DFT results

r2SCAN meta-GGA predicts that AgLaSrSi3 [Fmmm] has a formation energy from the elements of -0.6 eV per atom.

r2SCAN meta-GGA gives Ba4Pd2Zn3 [C2/m] a formation energy from the elements of -0.4 eV per atom.

r2SCAN meta-GGA gives Zr6RhGa [R-3] a formation energy from the elements of -0.3 eV per atom.

r2SCAN+U+rVV10 predicts that MnRa2Cl6 [P2_1/c] has a formation energy from the elements of -2.5 eV per atom.

r2SCAN meta-GGA predicts that Pt4LaSi [Cmcm] has a formation energy from the elements of -0.9 eV per atom.

r2SCAN meta-GGA gives Mg2HfTi [R3m] a formation energy from the elements of 0.1 eV per atom.

r2SCAN+rVV10 gives MgGa2Br2Cl6 [P-3] a formation energy from the elements of -1.5 eV per atom.

r2SCAN meta-GGA predicts that CuPdScY [Amm2] has a formation energy from the elements of -0.5 eV per atom.

r2SCAN+U gives VCu3Cs2F12 [C2/m] a formation energy from the elements of -2.5 eV per atom.

r2SCAN meta-GGA gives MgHfCu4 [F-43m] a formation energy from the elements of -0.1 eV per atom.

r2SCAN meta-GGA gives MgCuAg2F6 [P2_1/c] a formation energy from the elements of -2.2 eV per atom.

r2SCAN+rVV10 gives SbBO3 [P-1] a formation energy from the elements of -2.0 eV per atom.